## cubic RaZn7Sc16O32 (radium zinc scandium oxide) [P-43m, #215], compare: mixture
GGA-PBEsol results
volume calculated with the PBEsol functional: 12.15 A^3/atom
E_f (PBEsol): -3.005 eV atom⁻¹

## monoclinic Cd31CmAsTe23S8 [Cm, #8]
r2SCAN+rVV10 results
V/N: 31.9 A^3/atom

## ScBS3 [R-3]
r²SCAN results
rigidity modulus: 18 GPa
elastic modulus: 45 GPa

## cubic Hf3Re2N (hafnium rhenium nitride) [P4132, #213], (1 1 0) facet
r²SCAN results
surface energy σ: 2.53 J/m²